## RbCuWO₄ (I-4), -1.5% (001) biaxial strain
r²SCAN results
volume: 18.4 Å³/atom

## Ge9Si2C (P3m1)
PBEsol+SOC results
density of states within about 0.4 eV of the Fermi level: 0.112 states/eV per atom

## CoIrHf3Si4 (Cm)
PET-OMat-S (machine-learned potential) results
shear modulus (Hill average): 68.96 GPa
Young's modulus (Hill average): 181.8 GPa
Poisson's ratio (Hill average): 0.318
longitudinal speed of sound in a polycrystal: 4.956 km/s
transverse speed of sound in a polycrystal: 2.562 km/s
elastic Debye temperature: 340.4 K

## Ca₃In₂O₆ (I4/mmm)
HSE06 results
reflectance at 589 nm: 10.06 %
refractive index at 589 nm: 1.929
extinction coefficient at 589 nm: 0.000
refractive index at 193 nm: 2.356
extinction coefficient at 193 nm: 0.389

## Ti₂Co₂SiGe (Pmc2₁), Pmc21 ordering, 67% unlike pairs
r²SCAN+rVV10 results
remark: doubtful: it includes the strain energy of another functional's geometry
energy relative to the Pmc21 order with 25% unlike pairs: -0.745 meV/atom

## Ni2CuAl3 (P3m1), on the lattice of Ni2AgAl3
GGA-PBEsol results
elastic constant C33: 208.5 GPa
elastic constant C44: 42.89 GPa
Poisson's ratio (Hill average): 0.309
longitudinal speed of sound in a polycrystal: 5.300 km/s
transverse speed of sound in a polycrystal: 2.787 km/s
elastic Debye temperature: 387.6 K

## Ga₂GeO₅ (C2/c)
GGA-PBEsol results
hole mass (harmonic mean over directions): 2.212 m_e

## TaRuCuPt (Pmmm)
SevenNet-0 (machine-learned potential) results
remark: doubtful: it relaxed to a cell whose proportions differ from the given one's by over 8%
volume: 14.8 Å³/atom